DFT results

Calculations on Pb4SSe3 in Pmm2 with r²SCAN+rVV10 yield a volume of 28.4 Å³/atom.

With GGA-PBE, we obtain for ordered Ta0.5Nb0.5Fe2Al in No. 166 a volume of 12.9 Å³/atom.

With GGA-PBEsol, we obtain for Pt2MnGa in No. 225 (same cell size and shape as Co2MnGa) a largest spin moment on one atom of 3.048 μB.

With MACE-MPA-0 (machine-learned potential), we obtain for ordered Ba0.5Ca0.5NbO3 in No. 123 a shear modulus (Hill average) of 63.39 GPa, a Young's modulus (Hill average) of 169.1 GPa, an elastic constant C11 of 321.0 GPa, an elastic constant C12 of 102.2 GPa, an elastic constant C13 of 90.31 GPa and an elastic constant C33 of 321.2 GPa.

With r²SCAN+rVV10, we obtain for Ge2SbInTe5 in P3m1 a density of states within about 0.4 eV of the Fermi level of 0.233 states/eV per atom.

With r²SCAN, we obtain for LaLuTi2O6 in No. 121 a formation energy of -3.39 eV/atom.

With r²SCAN, we obtain for ZrRuP in Pnma (+1% uniaxial strain along [001], other dimensions held) a density of states within about 0.4 eV of the Fermi level of 0.528 states/eV per atom, an energy relative to the unstrained cell of 1.812 meV/atom and a uniaxial stress, positive in tension of 3.628 GPa.

With LDA, we obtain for ordered In0.5Al0.5P0.5Sb0.5 in No. 25 ([001] axis strained by -3%, remaining dimensions unchanged) a lowest optical phonon at the zone centre (negative if imaginary) of 61.29 cm⁻¹.